First-principles data

NaCuIn2Se2Te2 (#5) by PBEsol+D3(BJ) (remark: doubtful: the gap is so narrow that the bands may be inverted) -> hole mass (harmonic mean over directions) 0.138 m_e
AuZnGa2 (Cmcm), on the lattice of CuZnGa2 by DFT (r2SCAN) -> density of states within about 0.2 eV of the Fermi level 0.213 states/eV per atom
Mg4HgPbSe4Te2 (#8) by CHGNet 0.3.0 (machine-learned potential) -> volume 31.2 Å³ per atom
C15 TaCo2 (#227) by WC -> magnetic moment 0.21 μB per atom
TaRh2Al (#123), [110] axis strained uniaxially by -2% by rev-vdW-DF2 -> density of states within about 0.2 eV of the Fermi level 0.503 states/eV per atom, mean Fermi velocity 5.965 10⁵ m/s, energy relative to the unstrained cell 4.203 meV/atom, uniaxial stress, positive in tension -4.562 GPa
C16H22Br6F2N2Sn (#2) by rVV10 -> formation energy -0.38 eV per atom
Mg5PdIn2 (I4/mmm), +1% biaxial strain in the (001) plane, other dimensions held by DFT (r2SCAN) -> calculated band gap 0.00 eV
MgMn2O8 (#164) by HSE06+D3(BJ) -> calculated band gap 2.84 eV
Sb4SSeTe4, sheet, +2% uniaxial strain along a shortest lattice vector, other dimensions held by DFT-PBEsol (remark: doubtful) -> electron affinity 4.26 eV
Ag7Cu (#225) by hybrid DFT (HSE06) -> density of states within about 0.2 eV of the Fermi level 0.258 states/eV per atom
ReNi4Pd2Zn (#115) by MACE-MPA-0 (machine-learned potential) -> formation energy -0.05 eV per atom
Pd2Pt2Al (I4/mmm), +2% uniaxial strain along [100] by DFT (LDA) -> density of states within about 0.2 eV of the Fermi level 1.013 states/eV per atom
Mg8SSe7 (P3m1), -4.5% biaxial strain in the (0001) plane, other dimensions held by PET-OMat-S (machine-learned potential) -> energy relative to the unstrained cell 39.07 meV/atom, mean in-plane stress, positive in tension -5.726 GPa
V5Ru4Co (P4/mmm), -2.25% biaxial strain in the (001) plane, other dimensions held by DFT-PBEsol -> spin polarisation near the Fermi level -2.70 %, largest spin moment on one atom 0.870 μB, energy relative to the unstrained cell 25.91 meV/atom, mean in-plane stress, positive in tension -14.89 GPa
HfTiSiGe (#11), +2.4% equibiaxial strain in (001) by DFT-PBEsol -> density of states within about 0.2 eV of the Fermi level 0.376 states/eV per atom, energy relative to the unstrained cell 13.91 meV/atom, mean in-plane stress, positive in tension 5.628 GPa
double perovskite Ba2CdWO6 (#225) by DFT (r2SCAN) -> bulk modulus 135 GPa
Cs2GeClBr3 (#71), -2% equibiaxial strain in (001) by hybrid DFT (HSE06) -> lattice constant a 5.228 Å, lattice constant b 5.439 Å, lattice constant c 18.31 Å, density 3.913 g/cm³, mean distance to the nearest neighbour 3.004 Å, shortest distance from Cl to its first shell of neighbours 2.614 Å
InGaS2Se (#36) by HSE06+D3(BJ) -> calculated smallest direct gap 2.569 eV, median energy of the optical transitions 6.382 eV
V6MoFe (#200) by hybrid DFT (HSE06) (remark: doubtful: it includes the strain energy of another functional's geometry) -> energy relative to the P4/mmm structure 113.4 meV/atom
LaPS (#62), [100] axis strained uniaxially by -1.5% by DFT-PBEsol -> energy relative to the unstrained cell 2.307 meV/atom, uniaxial stress, positive in tension -2.194 GPa
C3H5Br5NNb (#33) by HSE06+D3(BJ) (remark: without LO-TO splitting) -> highest zone-center phonon 3164 cm⁻¹
TiMo2Cu (#99) by PET-OMat-S (machine-learned potential) -> elastic constant C44 70.51 GPa, Poisson's ratio (Hill average) 0.320, longitudinal speed of sound in a polycrystal 5.699 km/s, transverse speed of sound in a polycrystal 2.933 km/s, elastic Debye temperature 396.8 K
Ca4PbO5 (#79) by DFT (LDA) -> calculated smallest direct gap 2.601 eV
CsCl-type NiMn, [001] axis strained uniaxially by +2% by WC -> density of states within about 0.2 eV of the Fermi level 0.783 states/eV per atom, mean Fermi velocity 3.254 10⁵ m/s, spin polarisation near the Fermi level -61.17 %, largest spin moment on one atom 3.329 μB